First-principles data

Crystal, Symmetry, Method, HSE06 gap's slope with the logarithm of the volume [eV], Least direct HSE06 gap's slope with the logarithm of the volume [eV]
CsMgBr3, Pm-3m, HSE06 under pressure (with r2SCAN+rVV10's cells and pressures), -4.00, -4.02